First-principles data

## intermetallic Pt₅Zn (space group C2/m)
r2SCAN results
field gradient Vzz (Zn): -3.17 ×10²¹ V/m²
field gradient's asymmetry (Zn): 0.59
quadrupole coupling size (Zn): 9.35 MHz
highest NQR line (Zn): 2.65 MHz

## Bi2 Cd1 Ge1 O6 (space group Pbcn)
r2SCAN results
field gradient Vzz (Ge): -3.05 ×10²¹ V/m²
field gradient's asymmetry (Ge): 0.70
quadrupole coupling size (Ge): 14.4 MHz
highest NQR line (Ge): 2.31 MHz

## intermetallic Ta₁₄W (space group P4₂/mnm)
r2SCAN results
field gradient Vzz (W): 12.5 ×10²¹ V/m²
field gradient's asymmetry (W): 0.37

## calcium vanadium oxide CaVO₂ (space group R-3m)
r2SCAN+U results
field gradient Vzz (Ca): -1.33 ×10²¹ V/m²
field gradient's asymmetry (Ca): 0.03
quadrupole coupling size (Ca): 1.31 MHz
highest NQR line (Ca): 0.281 MHz
field gradient Vzz (V): 0.90 ×10²¹ V/m²
field gradient's asymmetry (V): 0.24